PBE0-D3(BJ)/SMD//B3LYP-D4 predicts that the aqueous oxidation of the Si-Si bond of Si(SiH3)(PH2)(OH)-SiH3 (a cluster model of silicon with phosphorus) by H2O2 (3 additional explicit water molecules, 1 M etchant, stepwise oxidation) (remark: this method missed its lab check) has a Gibbs energy of the reactant complex relative to the separated reactants (25 °C) of 20.6 kJ/mol, a Gibbs energy of the first transition state relative to the separated reactants (Si-O forms and 2 H transfers, 25 °C) of 110.5 kJ/mol, a Gibbs energy of the intermediate relative to the separated reactants (adduct, 25 °C) of 76.8 kJ/mol, a Gibbs energy of the second transition state relative to the separated reactants (Si-O forms, Si-Si breaks, O-O breaks and 2 H transfers, 25 °C) of 84.3 kJ/mol and a Gibbs energy of the product complex relative to the separated reactants (25 °C) of -487.1 kJ/mol.
PBE0-D3(BJ)/SMD//B3LYP-D4 predicts that the aqueous GaF2(H2O)-OGa(OH)2(H2O) + HF2⁻ reaction (Ga–O cleavage, Ga2O3 cluster model) (1 M etchant, 3 more waters treated explicitly, bond from the metal to the incoming group forms first) (remark: this method missed its lab check; includes the metal's uptake of water; the metal may hold too few waters; forms with a further bridge, which can be much lower, were left out) has a Gibbs energy of the reactant complex relative to the separated reactants (25 °C) of -12.3 kJ/mol, a Gibbs energy of the first transition state relative to the separated reactants (Ga-F forms and H transfer, 25 °C) of 0.1 kJ/mol, a Gibbs energy of the first intermediate relative to the separated reactants (with the bond whole and a new group other than water on the metal, 25 °C) of -20.3 kJ/mol, a Gibbs energy of the second transition state relative to the separated reactants (Ga-F forms, 25 °C) of -3.4 kJ/mol, a Gibbs energy of the second intermediate relative to the separated reactants (with the bond whole and a new group other than water on the metal, 25 °C) of -34.1 kJ/mol and a Gibbs energy of the third transition state relative to the separated reactants (Ga-O breaks, 25 °C) of -14.2 kJ/mol.
r2SCAN-D4/SMD//B3LYP-D4 gives the aqueous cleavage of the Si-N bond of Si(NH2)2-NH in the ring Si(NH2)2NH(SiH2NH)2 (a cluster model of silicon nitride) by HF with H3O⁺ (1 M pre-complexed etchant, +3 explicit H2O, associative route) (remark: this method missed its lab check) a Gibbs energy of the reactant complex relative to the separated reactants (25 °C) of -31.3 kJ/mol, a Gibbs energy of the first transition state relative to the separated reactants (Si-F forms, 25 °C) of -17.5 kJ/mol, a Gibbs energy of the first intermediate relative to the separated reactants (adduct, 25 °C) of -82.0 kJ/mol, a Gibbs energy of the second transition state relative to the separated reactants (Si-O forms, 25 °C) of -62.7 kJ/mol, a Gibbs energy of the second intermediate relative to the separated reactants (adduct, 25 °C) of -82.9 kJ/mol and a Gibbs energy of the third transition state relative to the separated reactants (2 H transfers, 25 °C) of -69.2 kJ/mol.
r2SCAN-D4/SMD//B3LYP-D4 gives Si–O bond cleavage in SiF3-OSiH3 (SiO2 cluster model) by HO2⁻ in aqueous solution with the anion's O–O bond left intact (3 added explicit waters, c(etchant) = 1 mol/L, along the associative path) (remark: this method missed its lab check) a Gibbs energy of the reactant complex relative to the separated reactants (25 °C) of 18.7 kJ/mol, a Gibbs energy of the first intermediate relative to the separated reactants (adduct, 25 °C) of -57.3 kJ/mol, a Gibbs energy of the second transition state relative to the separated reactants (Si-O forms, 25 °C) of -37.5 kJ/mol, a Gibbs energy of the second intermediate relative to the separated reactants (adduct, 25 °C) of -46.1 kJ/mol, a Gibbs energy of the third transition state relative to the separated reactants (3 H transfers, 25 °C) of -31.7 kJ/mol and a Gibbs energy of the third intermediate relative to the separated reactants (adduct, 25 °C) of -48.2 kJ/mol.
ωB97M-V/C-PCM//B3LYP-D4 predicts that the aqueous cleavage of the Si-N bond of Si(NHSiH3)2F-NHSiH3 (a cluster model of silicon nitride) by water (helped by HF) (3 further explicit waters, etchant at 1 mol/L, associative path) (remark: this method missed its lab check) has a Gibbs energy of the reactant complex relative to the separated reactants (25 °C) of 43.7 kJ/mol, a Gibbs energy of the first transition state relative to the separated reactants (Si-O forms, 25 °C) of 58.3 kJ/mol, a Gibbs energy of the first intermediate relative to the separated reactants (adduct, 25 °C) of 55.0 kJ/mol, a Gibbs energy of the second transition state relative to the separated reactants (2 H transfers, 25 °C) of 68.9 kJ/mol, a Gibbs energy of the second intermediate relative to the separated reactants (adduct, 25 °C) of 27.1 kJ/mol and a Gibbs energy of the third intermediate relative to the separated reactants (adduct, 25 °C) of 29.2 kJ/mol.
ωB97M-V/SMD//B3LYP-D4 gives the aqueous cleavage of the Si-O bond of Si(OH)-O at a bridgehead of the cage Si(OSiH2O)3SiH (a cluster model of SiO2) by HF2⁻ (3 added explicit waters, c(etchant) = 1 mol/L, along the associative path) (remark: this method missed its lab check) a Gibbs energy of the reactant complex relative to the separated reactants (25 °C) of 16.8 kJ/mol, a Gibbs energy of the first transition state relative to the separated reactants (Si-F forms, 25 °C) of 41.2 kJ/mol, a Gibbs energy of the intermediate relative to the separated reactants (adduct, 25 °C) of 30.1 kJ/mol, a Gibbs energy of the second transition state relative to the separated reactants (Si-O breaks and H transfer, 25 °C) of 35.7 kJ/mol and a Gibbs energy of the product complex relative to the separated reactants (25 °C) of 6.9 kJ/mol.
ωB97M-V/C-PCM//B3LYP-D4 predicts that H3PO4-induced splitting of Si(OSiH3)F2-OSiH3 (SiO2 model cluster) at its Si–O bond with H3O⁺ as co-reactant under aqueous conditions (1 M pre-complexed etchant, +3 explicit H2O, associative route) (remark: this method missed its lab check) has a Gibbs energy of the reactant complex relative to the separated reactants (25 °C) of 34.0 kJ/mol, a Gibbs energy of the first intermediate relative to the separated reactants (adduct, 25 °C) of 72.6 kJ/mol, a Gibbs energy of the second intermediate relative to the separated reactants (adduct, 25 °C) of 51.1 kJ/mol, a Gibbs energy of the third intermediate relative to the separated reactants (adduct, 25 °C) of 69.7 kJ/mol, a Gibbs energy of the third transition state relative to the separated reactants (Si-O breaks, 25 °C) of 70.1 kJ/mol and a Gibbs energy of the product complex relative to the separated reactants (25 °C) of 44.1 kJ/mol.
ωB97M-V/C-PCM//B3LYP-D4 gives the aqueous cleavage of the Hf-O bond of Hf(OH)3-OAl(OH)2(H2O) (a cluster model of doped or mixed HfO2) by H2O2 (keeping its O-O bond) (3 further explicit waters, etchant at 1 mol/L, a path on which the metal first binds the new group) (remark: this method missed its lab check; includes the metal's uptake of water; the metal may hold too few waters; forms with a further bridge, which can be much lower, were left out) a Gibbs energy of the reactant complex relative to the separated reactants (25 °C) of -109.2 kJ/mol, a Gibbs energy of the first transition state relative to the separated reactants (Hf-O forms, 25 °C) of -45.4 kJ/mol, a Gibbs energy of the first intermediate relative to the separated reactants (with the bond whole and a new group other than water on the metal, 25 °C) of -91.6 kJ/mol, a Gibbs energy of the second transition state relative to the separated reactants (H transfer, 25 °C) of -88.8 kJ/mol, a Gibbs energy of the second intermediate relative to the separated reactants (with the bond whole and a new group other than water on the metal, 25 °C) of -116.1 kJ/mol and a Gibbs energy of the third transition state relative to the separated reactants (Hf-O forms and 3 H transfers, 25 °C) of -72.7 kJ/mol.
PBE0-D3(BJ)/SMD//B3LYP-D4 gives HF-induced splitting of Si(OSiH3)(OH)2-OH (SiO2 model cluster) at its Si–O bond with H3O⁺ as co-reactant under aqueous conditions (1 M pre-complexed etchant, +3 explicit H2O, associative route) (remark: this method missed its lab check) a Gibbs energy of the reactant complex relative to the separated reactants (25 °C) of 23.0 kJ/mol, a Gibbs energy of the first transition state relative to the separated reactants (Si-F forms and 3 H transfers, 25 °C) of 67.8 kJ/mol, a Gibbs energy of the intermediate relative to the separated reactants (adduct, 25 °C) of 22.2 kJ/mol, a Gibbs energy of the second transition state relative to the separated reactants (Si-O breaks, 25 °C) of 31.9 kJ/mol and a Gibbs energy of the product complex relative to the separated reactants (25 °C) of -9.1 kJ/mol.
DLPNO-CCSD(T)/CBS//B3LYP-D4 plus ωB97M-V/SMD solvation predicts that the aqueous cleavage of the Si-F bond of Si(OSiH3)3-F (a cluster model of fluorinated SiO2) by acid hydrolysis with H3O⁺ (3 added explicit waters, c(etchant) = 1 mol/L, along the associative path) (remark: this method missed its lab check; probably too high, as the hydronium must stay beside the bond) has a Gibbs energy of the reactant complex relative to the separated reactants (25 °C) of 51.1 kJ/mol, a Gibbs energy of the first transition state relative to the separated reactants (Si-O forms, 25 °C) of 88.0 kJ/mol, a Gibbs energy of the intermediate relative to the separated reactants (adduct, 25 °C) of 86.3 kJ/mol, a Gibbs energy of the second transition state relative to the separated reactants (Si-F breaks and 2 H transfers, 25 °C) of 123.7 kJ/mol and a Gibbs energy of the product complex relative to the separated reactants (25 °C) of 80.5 kJ/mol.
LC-ωPBE-D3(BJ)/SMD//B3LYP-D4 predicts that the Ge-Ge bond-breaking attack of HF2⁻(aq) on the Ge(GeH3)F2-GeH3 cluster model of germanium (3 added explicit waters, c(etchant) = 1 mol/L, along the associative path) (remark: this method missed its lab check) has a Gibbs energy of the reactant complex relative to the separated reactants (25 °C) of 24.2 kJ/mol, a Gibbs energy of the first intermediate relative to the separated reactants (adduct, 25 °C) of 21.8 kJ/mol, a Gibbs energy of the second intermediate relative to the separated reactants (with the bond broken and a new group on the center, 25 °C) of 136.7 kJ/mol, a Gibbs energy of the third transition state relative to the separated reactants (2 H transfers, 25 °C) of 134.6 kJ/mol and a Gibbs energy of the product complex relative to the separated reactants (25 °C) of -2.7 kJ/mol.
LC-ωPBE-D3(BJ)/SMD//B3LYP-D4 gives the H2O2-induced oxidation in water of the Ge–Si linkage in a GeH(OH)2–SiH3 cluster representing SiGe (3 additional explicit water molecules, 1 M etchant, stepwise oxidation) (remark: this method missed its lab check) a Gibbs energy of the reactant complex relative to the separated reactants (25 °C) of 23.0 kJ/mol, a Gibbs energy of the first intermediate relative to the separated reactants (with the bond whole, 25 °C) of 87.4 kJ/mol, a Gibbs energy of the second transition state relative to the separated reactants (Ge-Si breaks and H transfer, 25 °C) of 104.6 kJ/mol, a Gibbs energy of the second intermediate relative to the separated reactants (with the bond broken and nothing in its place, 25 °C) of 62.0 kJ/mol, a Gibbs energy of the third intermediate relative to the separated reactants (with the bond broken and nothing in its place, 25 °C) of 67.5 kJ/mol and a Gibbs energy of the fourth transition state relative to the separated reactants (Si-O breaks and 3 H transfers, 25 °C) of 85.0 kJ/mol.
LC-ωPBE-D3(BJ)/SMD//B3LYP-D4 gives the aqueous cleavage of the Ti-N bond of Ti(OH)3-NH2 (a cluster model of the oxidised surface of a nitride of Ti) by HO2⁻ (keeping its O-O bond) (1 M etchant, 3 more waters treated explicitly, bond from the metal to the incoming group forms first) (remark: this method missed its lab check; includes the metal's uptake of water; the metal may hold too few waters) a Gibbs energy of the reactant complex relative to the separated reactants (25 °C) of -38.9 kJ/mol, a Gibbs energy of the first transition state relative to the separated reactants (Ti-O forms, 25 °C) of 4.4 kJ/mol, a Gibbs energy of the intermediate relative to the separated reactants (with the bond whole and a new group other than water on the metal, 25 °C) of -42.7 kJ/mol, a Gibbs energy of the second transition state relative to the separated reactants (Ti-N breaks, 25 °C) of -16.2 kJ/mol and a Gibbs energy of the product complex relative to the separated reactants (25 °C) of -56.7 kJ/mol.
ωB97M-V/SMD//B3LYP-D4 predicts that the aqueous cleavage of the Ge-H bond of GeH(GeH3)F-H (a cluster model of germanium) by HF (3 further explicit waters, etchant at 1 mol/L, associative path) (remark: this method missed its lab check) has a Gibbs energy of the reactant complex relative to the separated reactants (25 °C) of 26.4 kJ/mol, a Gibbs energy of the intermediate relative to the separated reactants (adduct, 25 °C) of 47.6 kJ/mol, a Gibbs energy of the second transition state relative to the separated reactants (Ge-H breaks and H transfer, 25 °C) of 126.5 kJ/mol and a Gibbs energy of the product complex relative to the separated reactants (25 °C) of -5.0 kJ/mol.
PBE0-D3(BJ)/SMD//B3LYP-D4 gives the aqueous cleavage of the B-O bond of B(OH)2-OSi(OH)3 (a cluster model of borosilicate glass) by acetic acid (3 added explicit waters, c(etchant) = 1 mol/L, along the associative path) (remark: this method missed its lab check) a Gibbs energy of the reactant complex relative to the separated reactants (25 °C) of 12.2 kJ/mol, a Gibbs energy of the first transition state relative to the separated reactants (B-O forms and H transfer, 25 °C) of 48.2 kJ/mol, a Gibbs energy of the first intermediate relative to the separated reactants (adduct, 25 °C) of 43.3 kJ/mol, a Gibbs energy of the second intermediate relative to the separated reactants (adduct, 25 °C) of 52.5 kJ/mol, a Gibbs energy of the third transition state relative to the separated reactants (B-O breaks, 25 °C) of 61.7 kJ/mol and a Gibbs energy of the product complex relative to the separated reactants (25 °C) of 42.9 kJ/mol.
DLPNO-CCSD(T)/CBS//B3LYP-D4 plus ωB97M-V/SMD solvation predicts that the aqueous-phase scission of the Si-C linkage by HF in the Si(OH)2F-CH3 cluster representing a low-κ SiCOH dielectric (3 added explicit waters, c(etchant) = 1 mol/L, along the associative path) (remark: this method missed its lab check) has a Gibbs energy of the reactant complex relative to the separated reactants (25 °C) of 25.5 kJ/mol, a Gibbs energy of the first transition state relative to the separated reactants (Si-F forms and H transfer, 25 °C) of 59.3 kJ/mol, a Gibbs energy of the intermediate relative to the separated reactants (adduct, 25 °C) of 47.8 kJ/mol, a Gibbs energy of the second transition state relative to the separated reactants (Si-C breaks and 2 H transfers, 25 °C) of 159.6 kJ/mol and a Gibbs energy of the product complex relative to the separated reactants (25 °C) of -94.8 kJ/mol.